* intermetallic Au$_2$AgCuIn$_2$ (space group P-4m2), neutral gold on the silver site (Au$_{Ag}$), 24-atom supercell: r2SCAN mean outward shift of the defect site's first shell of neighbours -0.019 Å, largest shift of a host atom 0.115 Å
* Ga3Al4As7 (space group Cm), neutral Al vacancy (site 1 of 4), 28-atom cell: r2SCAN mean outward shift of the defect site's first shell of neighbours -0.111 Å, largest shift of a host atom 0.221 Å
* magnesium nickel phosphide Mg$_3$Ni$_4$P$_4$ (space group C2/m), neutral magnesium-site vacancy (V$_{Mg}$) (6-fold site), 33-atom supercell: r2SCAN mean outward shift of the defect site's first shell of neighbours -0.040 Å, largest shift of a host atom 0.061 Å
* indium gallium aluminum antimonide InGa$_4$AlSb$_6$ (space group P2), neutral antimony-site vacancy (V$_{Sb}$) (next to 1 Al, 2 Ga and 1 In), 24-atom supercell: r2SCAN mean outward shift of the defect site's first shell of neighbours -0.226 Å, largest shift of a host atom 1.067 Å
* intermetallic Mg$_3$ZrPt$_2$ (space group Pmc2$_1$), neutral magnesium-site vacancy (V$_{Mg}$) (next to 8 Mg, 5 Pt and 2 Zr), 24-atom supercell: r2SCAN mean outward shift of the defect site's first shell of neighbours 0.000 Å, largest shift of a host atom 0.214 Å
* intermetallic NbWMo$_6$ (space group P4/mmm), neutral tungsten on the molybdenum site (W$_{Mo}$) (site 1 of 3), 32-atom supercell: r2SCAN mean outward shift of the defect site's first shell of neighbours 0.002 Å, largest shift of a host atom 0.002 Å
* lead tin selenide PbSnSe$_2$ (space group P-1), neutral selenium-site vacancy (V$_{Se}$) (next to 4 Pb and 2 Sn), 32-atom supercell: r2SCAN mean outward shift of the defect site's first shell of neighbours -0.080 Å, largest shift of a host atom 0.154 Å
* Hf4TaSe5Te5 (space group P3m1), neutral Te vacancy (site 3 of 5), 45-atom cell: r2SCAN+D3(BJ) mean outward shift of the defect site's first shell of neighbours 0.279 Å